First-principles data

Formula, Symmetry, System, Method, Remark, Result
NSnTi2, "P6_3/mmc, no. 194", -, OFR2, -, E_form -1.18 eV atom⁻¹
Co6Cu3LiO12, "P-31m, no. 162", -, DFT-r2SCAN, -, crystallographic density D_x 5.78 g/cc; cohesive energy (E_coh) 4.65 eV atom⁻¹; electronic density of states at the Fermi level N(E_F) 0.408 per eV per atom
La2SeSiSr2Te2, "R-3m, no. 166", "neutral Se-site vacancy, selenium-rich environment", r2SCAN+rVV10, -, E_form 4.87 eV
B8Hf2Mo4PtTi, "Pmmm, no. 47", -, "a learned potential, on a structure that the potential relaxed and DFT didn't", -, "mean atomic volume of the structure optimised with a machine-learned potential and not with DFT 10.80 Å³/atom; formation energy from a machine-learning potential on its own relaxed structure without DFT relaxation -0.724 eV atom⁻¹; machine-learned force field energy above the hull of competing phases (MLFF-optimised geometry, not optimised by DFT) 66 meV atom⁻¹"
Ge4Hf8PdTe8, "R3m, no. 160", -, DFT-r2SCAN, -, E_form -0.81 eV atom⁻¹
VCoPt2, I4/mmm, neutral Co vacancy, DFT-r2SCAN, -, total magnetic moment change ΔM upon vacancy formation 2.77 Bohr magnetons
LuSe (01-15), "R3m, no. 160", -, RPBE, -, energy of nitrogen adsorption with the revised Perdew–Burke–Ernzerhof (RPBE) functional -1.34 eV
Al2Bi2Ca3O3, "R32, no. 155", -, DFT-r2SCAN, -, E_form -2.17 eV atom⁻¹
PbRb8Sn3Te12, "C2, no. 5", "neutral Te-site vacancy, tellurium-rich environment", HSE06+D3, -, E_form 0.69 eV
Ca2SnBr6, R-3m, (0001) surface, r2SCAN+rVV10, -, ionization potential 6.55 eV
Be2HfTe2Zr, "P2_1/m, no. 11", -, r2SCAN+rVV10, -, E_form -0.71 eV atom⁻¹
ruthenarsenite (AsRu), -, (0 1 1) surface, DFT-r2SCAN, "on (011), next to Ru", "energy barrier for H2 dissociation from the molecularly adsorbed state (r²SCAN) 0.06 eV; E_TS(H2 dissociation, r²SCAN) -0.35 eV; r2SCAN energy of H2 fragments coadsorbed on neighboring sites -0.35 eV"
Al2CuLiSe4, "P222_1, no. 17", -, r2SCAN+rVV10, -, bulk modulus K 58 GPa
CaLi4Mo3O12, "I-42d, no. 122", -, DFT-r2SCAN, -, bulk modulus K 65 GPa
Ag3Sn5P6, I-42m, -, DD-RSH-CAM with spin-orbit coupling, -, theoretical VBM–CBM gap 0.85 eV
ReTi2W, "Fm-3m, no. 225", -, DFT-r2SCAN, -, volume 15.4 Å³/atom